formula; symmetry; system; functional; calculated band gap [eV]
OsAsP; No. 31; start: r²SCAN; GW (G0W0@r²SCAN); 1.10